Calculated properties

DFT (r2SCAN) run on intermetallic HfAuZn₄ (space group Cmmm) finished: volume = 15.8 Å³/atom
DFT (r2SCAN) run on Ag₂LiSbSe₄ (space group I4̄), Zn_Ag defect (site 2 of 2), site fraction 1/8 finished: lattice constant a = 5.978 Å, lattice constant c = 11.88 Å, mean distance from the doped site to its 4 nearest neighbours = 2.474 Å, change in volume per atom = -0.527 %
optPBE-vdW run on aluminum diboride (space group P6/mmm), Cr_Al defect, dopant: Cr, 6.25% finished: density of states within about 0.4 eV of the Fermi level = 0.143 states/eV per atom
SevenNet-l3i5 (machine-learned potential) run on intermetallic Pt₁₂Co₂Ni (space group I4/m) finished: elastic constant C44 = 110.8 GPa, highest zone-centre vibration of the computed cell = 215.5 cm⁻¹, energy of mixing from Pt4Ni and Pt4Co in the I4/m structure = -1.325 meV/atom, Poisson's ratio (Hill average) = 0.366, longitudinal speed of sound in a polycrystal = 4.373 km/s, transverse speed of sound in a polycrystal = 2.010 km/s
hybrid DFT (HSE06) run on Y3ScAl4O12 (space group Pm) finished: bulk modulus = 215 GPa
DFT-PBEsol run on Sn₃TeSeS₄, 2D sheet (remark: doubtful) finished: ionization energy = 6.00 eV
DFT (r2SCAN) run on palladium nickel silicide (PdNi₂Si₂) (space group P4/mbm), neutral v_Ni defect, supercell size: 30 atoms finished: mean outward shift of the defect site's first shell of neighbours = -0.028 Å, largest shift of a host atom = 0.062 Å
WC run on intermetallic Zr₂Co₂Sn (space group Cmmm) finished: density of states within about 0.2 eV of the Fermi level = 0.841 states/eV per atom
GAM run on AsP, 2D sheet finished: electron affinity = 3.75 eV
DFT (r2SCAN) run on D022 vanadium trialuminide (space group I4/mmm), Au_Al defect (site 2 of 2), site fraction 1/27 finished: lattice constant a = 3.741 Å, lattice constant c = 8.300 Å, mean distance from the doped site to its 12 nearest neighbours = 2.750 Å, change in volume per atom = 0.536 %
r2SCAN+SOC run on intermetallic Y₅AgIn₄ (space group P4/mmm), (110)-oriented surface, 10.0 Å thick film finished: surface energy = 0.95 J/m2
hybrid DFT (HSE06) run on strontium magnesium gold silicide (Sr₂MgAu₄Si₃) (space group P4̄m2), Ge_Si defect (4-fold site), site fraction 1/12 finished: density of states within about 0.4 eV of the Fermi level = 0.319 states/eV per atom
hybrid DFT (HSE06) run on HfNiGe (space group F-43m), neutral Ni vacancy, 24-atom cell finished: computed widest gap near the Fermi level = 0.214 eV, computed gap between filled and empty levels = 0.214 eV
hybrid DFT (HSE06) run on intermetallic Co₂Rh₃PtNi₂ (space group Cm) finished: net magnetic moment = 1.25 μB/atom
DFT-PBEsol run on trimanganese silicide (space group Fm3̄m), Be_Mn defect (next to 8 Mn), site fraction 1/24 (remark: doubtful: the cells may be in different spin or electronic states, so their differences needn't come from the stated change) finished: lattice constant a = 5.540 Å, mean distance from the doped site to its 8 nearest neighbours = 2.343 Å, change in volume per atom = -1.279 %
TASK run on TaSi2C3 (space group Cmc21) finished: density of states within about 0.4 eV of the Fermi level = 0.202 states/eV per atom
hybrid DFT (HSE06) run on Ga₄Fe₆Si₃Ge₅ (space group Amm2) (remark: doubtful: it includes the strain energy of another functional's geometry) finished: formation energy = 0.29 eV/atom
MS0 run on Mo₃TaSe₇Cl (space group Cm), two solute atoms far from each other finished: density of states within about 0.4 eV of the Fermi level = 0.302 states/eV per atom
DFT (r2SCAN) run on intermetallic MoCo₅Pt₆ (space group Immm), (001)-oriented surface, 5.7 Å thick film (remark: doubtful) finished: density of states within about 0.2 eV of the Fermi level = 0.786 states/eV per atom, spin polarisation near the Fermi level = -43.48 %, largest spin moment on one atom = 2.116 μB
DFT-PBEsol run on potassium cadmium tin sulfide (K₂CdSnS₄) (space group I4̄2m), (001)-oriented surface, 13.4 Å thick film finished: ionization energy = 5.94 eV
MACE-MPA-0 (machine-learned potential) run on Zn4AlIn3N4O4 (space group P1) finished: bulk modulus = 110 GPa
DFT (r2SCAN) run on Ca₂GeP₂ (space group Cmc2₁), neutral Pᵢ defect, supercell size: 30 atoms finished: largest shift of a host atom = 0.826 Å
DFT (r2SCAN) run on intermetallic Y₆Au₅Sn (space group Cmmm) finished: lattice constant a = 5.097 Å, lattice constant b = 15.33 Å, lattice constant c = 7.280 Å
DFT-PBEsol run on NpNaCO₅ (space group Pmn2₁), (100)-oriented surface, 9.7 Å thick film finished: surface energy = 0.86 J/m2
hybrid DFT (HSE06) run on aluminum (space group I4/mmm) (remark: doubtful) finished: density of states within about 0.4 eV of the Fermi level = 0.325 states/eV per atom
DFT (LDA) run on AlIn3As4 (space group P-43m), Si substituting for As, 1 in 16 finished: computed gap between filled and empty levels = 0.000 eV
hybrid DFT (HSE06) run on tantalum molybdenum rhenium selenide (TaMo₂ReSe₈) (space group Pmm2), neutral v_Se defect (next to 2 Mo and 1 Re), supercell size: 24 atoms (remark: doubtful) finished: net spin moment of the cell = 0.699 μB, largest spin moment on one atom = 0.849 μB
DFT (r2SCAN) run on LiScPdSn (space group F-43m), (110) surface, 6.8 Å film finished: mean distance to the nearest neighbour = 2.696 Å, distance between the film's outermost nuclei = 7.476 Å, shortest distance between two atoms = 2.658 Å
DFT (r2SCAN) run on zirconium niobium copper silicide (ZrNbCu₂Si₄) (space group P4mm), Sc_Zr defect, site fraction 1/4 finished: lattice constant a = 3.623 Å, lattice constant c = 8.959 Å, mean distance from the doped site to its 12 nearest neighbours = 2.853 Å, change in volume per atom = 0.028 %
DFT (r2SCAN) run on CaPdNiP2 (space group I-4m2), (100) surface, 6.0 Å film finished: surface energy = 1.13 J/m2
rVV10 run on Pt3SnSeS7 (space group Cm), Au substituting for Pt (site 3 of 3), 16.7% Au (remark: doubtful) finished: net spin moment of the cell = 0.486 μB, largest spin moment on one atom = 0.100 μB
DFT-PBEsol run on intermetallic Sc₃Ru₂Ni (space group P4/mmm), Mn_Ni defect, site fraction 1/4 finished: substitution energy = 1.47 eV